Computed values

When Ti3NbMn4 (space group Pmmm) (+4.5% shear strain between [010] and [100]) is calculated with PET-OMat-S (machine-learned potential), the energy relative to the unstrained cell is 4.335 meV/atom and the shear stress is 2.276 GPa. When monoclinic Mo₄TiSTe₉ (space group Cm) is calculated with hybrid DFT (HSE06), the density of states within about 0.4 eV of the Fermi level is 0.219 states/eV per atom. We ran SevenNet-l3i5 (machine-learned potential) on trigonal Ni₇SnAl₄ intermetallic (space group P3̄m1) and found that its elastic constant C44 is 36.81 GPa, its Poisson's ratio (Hill average) is 0.420, its longitudinal speed of sound in a polycrystal is 5.245 km/s, its transverse speed of sound in a polycrystal is 1.943 km/s and its elastic Debye temperature is 281.9 K. We ran TM on Cs2CaSnO4 (space group P2/m) and found that its formation energy is -1.96 eV/atom. When tetragonal Ag₈Al intermetallic (space group I4/mmm) is calculated with EAM (force field), the shear modulus (Hill average) is 29.82 GPa, the Young's modulus (Hill average) is 81.37 GPa, the elastic constant C11 is 151.3 GPa, the elastic constant C12 is 60.08 GPa, the elastic constant C13 is 88.77 GPa and the elastic constant C33 is 121.5 GPa. We ran LAK on tetragonal ZrS (zirconium sulfide) (space group P4/nmm) (+1.5% biaxial strain in the (110) plane) and found that its density of states within about 0.2 eV of the Fermi level is 0.674 states/eV per atom, its mean Fermi velocity is 4.258 10⁵ m/s, its energy relative to the unstrained cell is 5.618 meV/atom and its mean in-plane stress, positive in tension is 3.217 GPa. When monoclinic In₆Al₃GaP₁₀ (indium aluminum gallium phosphide) (space group Pm) is calculated with hybrid DFT (HSE06), the electron effective mass is 0.16 m_e. When monoclinic Mg₂Ni₂Si₃ (magnesium nickel silicide) (space group C2/m) is calculated with DFT (r2SCAN), the shortest distance from Mg to its first shell of neighbours is 2.559 Å and the longest distance from Mg to its first shell of neighbours is 3.066 Å. We ran rMS-RPBEl on hexagonal Ba₃As₂N (space group P6̄2m) and found that its electron effective mass is 0.28 m_e. We ran PET-OMat-S (machine-learned potential) on rhombohedral Ag₃NbS₃Se (space group R3m) and found that its elastic constant C44 is 16.54 GPa, its Poisson's ratio (Hill average) is 0.284, its longitudinal speed of sound in a polycrystal is 3.038 km/s, its transverse speed of sound in a polycrystal is 1.669 km/s and its elastic Debye temperature is 181.2 K. We ran DFT-PBEsol on orthorhombic NbMo₂Pt₂Al₄ intermetallic (space group C222) (at 4 GPa) and found that its volume is 15.0 Å³/atom. When monoclinic LaYFe₂CSi₂ (space group Cm) is calculated with DFT (r2SCAN), the volume is 16.5 Å³/atom. We ran r²SCAN+D3(BJ) on CO₂ phase I (at 1.5 GPa) (remark: doubtful) and found that its hole mass (harmonic mean over directions) is 3.674 m_e. When tetragonal Mo₂IrGe₂ (molybdenum iridium germanide) (space group P4/mbm) is calculated with MACE-MPA-0 (machine-learned potential), the elastic constant C44 is 95.98 GPa, the Poisson's ratio (Hill average) is 0.352, the longitudinal speed of sound in a polycrystal is 5.161 km/s, the transverse speed of sound in a polycrystal is 2.467 km/s and the elastic Debye temperature is 333.3 K. We ran rev-vdW-DF2 on LuAgMo2O8 (space group P-3m1) and found that its calculated smallest direct gap is 3.383 eV. In experiments on LuAgMo2O8 (scheelite-type, I41/a), the band gap is 3.08 eV. When monoclinic C₁₂F₈N₄S₂ (space group C2/m) is calculated with PBE0, the calculated band gap is 1.75 eV.